| Formula | Space group | System | Functional | Remark | Result |
|---|---|---|---|---|---|
| MoCl5 adsorbed on an amorphous SiO2 surface carrying 4.1 F per nm² | - | coverage 0.69 × 10¹⁴ cm⁻², molecular state | r²SCAN+rVV10 | not checked against measurements; one small patch, and a learned potential made the glass; the surface is metastable, as it has a lower form | binding energy to the surface (negative if bound) -0.68 eV |
| H out-diffusion at Si-terminated IrSi(011) | - | axes b < a < c, 1.3 H atoms/nm², from its most stable site up to 2.15 Å deep to that on the surface | BEEF-vdW on rescaled rev-vdW-DF2 geometries | not checked against measurements | overall activation energy (no ZPE) 0.23 eV |
| asymmetric 25.3° tilt grain boundary about [0001], (1 -1 0 0)/(7 -4 -3 0) in hcp Ru | - | - | DFT-r2SCAN | - | largest interstitial void radius (void center to nearest nucleus) 2.17 angstrom |
| otherwise H-terminated Si(110) | - | reaction CH3* + H* → CH4(g) (recombinative desorption) at two top atoms that surface each other across a trough (Si-CH3 and Ge-H), 1.25 nm² surface cell | HSE06-D3(BJ)//r²SCAN+rVV10 with a CCSD(T) cluster correction | r2SCAN+rVV10 missed its lab check on barriers | activation barrier (from the start of the path) 2.98 eV |
| isolated slab with 6 metal-atom layers built from bulk P42/nmc Hf0.5Zr0.5O2 in the (001) orientation | - | indices in the a, b, c = 3.6, 3.6, 5.2 Å setting, Hf/Zr alternating plane by plane, adsorbate-free | HSE06 on r²SCAN+rVV10 geometries | this method missed its lab check; the k-mesh can miss a band edge | ionisation energy from the bulk band edge (mean of both faces) 8.94 eV |
| monoclinic BaRh2Si2 | No. 14 | structure optimized with r2SCAN, axes chosen so that a > c > b | r²SCAN + Boltzmann transport with a constant mean free path | this method missed its lab check; the mean Hall coefficient's sign depends on the scattering that is assumed; the bands' parts of the mean Hall coefficient nearly cancel, so unequal scattering could change even its sign; so anisotropic that a polycrystal's value can lie far from the mean | direction-averaged ordinary low-field Hall coefficient RH at 295 K (negative for electrons) 0.353 ×10⁻¹⁰ m³/C |
| CsCl-type LiAg | Pm-3m | r2SCAN structure | r²SCAN with spin–orbit coupling + Boltzmann transport with a constant relaxation time | the same calculation in r2SCAN missed its lab check on Hall coefficients for a constant mean free path | ordinary low-field Hall coefficient RH at 295 K (negative for electrons) -0.719 ×10⁻¹⁰ m³/C |
| orthorhombic YCoAl2 | No. 63 | r2SCAN-optimized geometry with lattice parameters a < c < b | r²SCAN with spin–orbit coupling | - | areal ballistic conductance for transport normal to the (111) plane 0.605 ×10¹⁵ S/m² |
| a Ga dangling bond (backed by three N) near the interface of Si3N4 on the polar faces of Al0.25Ga0.75N | - | 0.6 Å into the Al0.25Ga0.75N from interface 1, the metal face, (0001), of Al0.25Ga0.75N against Si3N4, total charge 0, reaction: among the atoms of Ga• + HF, a step that breaks Al-H and N-H and forms H-H | r²SCAN+rVV10 | one path at one site in one model; a carrier stays in the bands, so the reacting atoms have another charge; not checked against measurements | total-energy change from initial to final state 0.89 eV |
| substrate-free 1L 2H-MoS2 with one Cl adatom | - | - | r²SCAN+rVV10 | not checked against measurements | binding energy of the free neutral atom to the sheet (positive if bound) 0.85 eV |
| the reaction CHOH* → CH* + OH* on Si-terminated tetragonal WSi2(112) | - | - | rev-vdW-DF2 | not checked against measurements; the surface itself rearranges | reaction energy with each species adsorbed separately -1.92 eV |
| one In atom on suspended single-layer 1H-WSe2 with a vacancy cluster of one W plus three nearest-neighbour Se atoms, cut from the top face | - | adsorption minimum, atom coming from beneath the sheet | r²SCAN+rVV10 | - | net atomic charge of In from Bader analysis 0.48 e; Hirshfeld magnetic moment of In 0.04 μB; net spin moment 1 μB; shortest In–W distance d_min 3.30 angstrom |
| AlMe2Cl adsorbed on hydroxylated bixbyite In2O3(111), with 3.4 bridging OH per nm² | - | coverage 0.56 × 10¹⁴ cm⁻², molecular state | rev-vdW-DF2//r²SCAN+rVV10 | not checked against measurements; at best metastable, as a reacted form is lower in r2SCAN+rVV10 | adsorption energy relative to ½ [AlMe2Cl]2 -1.63 eV |
| amorphous form of InGaZnO4 | - | In atom (bonded to 5 O; 3.27 Å from the defect) at an O vacancy holding one H (charge -1; as H on metal; the missing O was bonded to 1 In and 3 Zn; nearest metals In at 1.4 Å, Zn at 2.2 Å, Zn at 2.4 Å, Zn at 3.0 Å and In at 3.2 Å) | HSE06 on r²SCAN geometries | such values missed their lab check, which had only other elements; a learned potential made the glass; metals trap two of the electrons, and in HSE06 such forms are almost never as stable as charge +1; includes a lasting rearrangement of the glass | ¹¹⁵In quadrupole coupling C_Q (eQV_zz/h) -200 MHz |
| clean GaAs(001)-β2(2×4), strained by −3.0% in its plane | - | reaction 2 As (top layer) → As2(g) + a dimer vacancy (desorption of a group V dimer) at the two atoms of one dimer (bare As and bare As), top dimer, 2.40 nm² surface cell | r²SCAN+rVV10 | not checked against measurements; for the first to leave a perfect terrace | energy change of reaction, final state = separated products 3.52 eV |
| In-Ga-Zn oxide (amorphous, 2:1:2 metal atomic ratio) | - | O atom (neighbours Ga at 1.79 Å (which has 4 O), Ga at 1.88 Å (3 O), Zn at 2.03 Å (6 O); 2.68 Å from the defect) at an O vacancy (charge 0; the missing O was bonded to 1 In and 2 Ga; nearest metals Ga at 1.2 Å, In at 1.9 Å, Ga at 2.1 Å, Ga at 3.3 Å and Zn at 3.4 Å), broadening of 1 eV, energy axis shifted so the ZnO peak matches experiment | r²SCAN with half a core hole | such values missed their lab check; a learned potential made the glass; it may ionize in a larger cell | oxygen K-edge photoabsorption onset (defined by σ reaching 0.25 Mb) 532.45 eV; O K-edge XAS centroid (528–548 eV) 539.11 eV; O K-edge XAS peak position (1st of 2 peaks) 535.2 eV; O K-edge absorption peak energy (2nd of 2 peaks) 542.7 eV |
| SiFN(CH3)2* on Ni/Si-terminated NiSi(111) | - | - | optB88-vdW//rev-vdW-DF2 | the same calculation in rev-vdW-DF2 missed its lab check; the surface itself rearranges | formation energy with respect to gaseous CH4, NH3, SiH4, HF and H2 -1.20 eV |
| gas-phase ion-pair formation e⁻ + AlH2(NEt2) → AlH2⁻ + NEt2⁺ (rearranged) + e⁻ | - | - | ωB97M-V//ωB97X-D3(BJ) | not checked against measurements | thermochemical onset at 0 K 8.04 eV |
| reaction [Ni(H2O)6]²⁺ + C2O4²⁻ ⇌ [Ni(C2O4)(H2O)4] + 2 H2O in aqueous solution | - | ligand, in any protonation state: oxalate | PBE0-D3(BJ)/SMD//B3LYP-D4 with no outer waters | the same calculation in ωB97M-V/SMD missed its lab check; the method's mean absolute error on like measurements is 8.8 log units | lg K for complex formation at 25 °C 15.1 |
| clean 2×1-reconstructed Si(001) surface | - | band of the antisymmetric Si-H stretch of SiH3 bonded to Si (2 modes per cell) at the reacting site after the step SiH4(g) → SiH3* + H* (at the two atoms of one dimer (bare Si and bare Si)), 2.4 nm² supercell | DFT-PBEsol | the product may have lower forms | intensity-weighted ⟨ν̃_harm⟩ 2148 cm⁻¹ |
| organosilicate glass (SiCOH) with CH2 as a quarter of its bridges (modelled as Si32C16O48H32) | - | one H2O molecule, at one cell's lowest site, centred 2.26 Å from the nearest atom of the undisturbed glass, closest contact H to O 1.95 Å | PBE0-D3(BJ) on r²SCAN+rVV10 geometries | not checked against measurements; the glass is a bond-switching model | E_sol (vs. free gas, < 0 if bound) -0.55 eV |
| In-Ga-Zn oxide (amorphous, 5:1:6 metal atomic ratio) | - | O atom (bonded to 3 In and 1 Ga; to 2 In, 1 Ga and 1 Zn without the defect; 2.73 Å from the defect) at interstitial H (charge -1; as H on metal; nearest metals Zn at 1.7 Å, Zn at 1.8 Å, In at 2.6 Å, In at 2.9 Å and Ga at 3.0 Å) | DFT-r2SCAN | such values missed their lab check; a learned potential made the glass; usually not the lowest form at this charge; the sign means little, as η is near 1 | electric quadrupole coupling constant C_Q of the O-17 nucleus 1.70 MHz; asymmetry parameter of the nuclear quadrupole interaction 0.94 |
| aqueous conversion of [Fe(C2H5NO2)(OH)(H2O)4]²⁺ (octahedral, sextet, ligand bound by 1 carboxyl O, protonated at amine N) to [Fe(C2H5NO2)(OH)(H2O)3]²⁺ (octahedral, sextet, ligand bound by 2 carboxyl O, protonated at amine N) | - | balanced by liquid water; ligand, in any protonation state: glycinate | r²SCAN-D4/SMD//B3LYP-D4 with no outer waters | not checked against measurements | standard free energy change ΔG° at 25 °C 14.4 kJ mol⁻¹ |
| the reaction AlH3I* → AlH2I* + H* on Al/Sc-terminated Al3Sc(111) | - | - | harmonic transition-state theory on r²SCAN+rVV10//rev-vdW-DF2 | the same calculation in rev-vdW-DF2 missed its lab check on barriers; a pose with a barely broken bond is lower; the saddle has no imaginary mode on a rigid slab | log10(k1/s⁻¹), forward step, T = 200 °C 12.2; log10(k1/s⁻¹), forward step, T = 300 °C 12.2; log10(k1/s⁻¹), forward step, T = 400 °C 12.3 |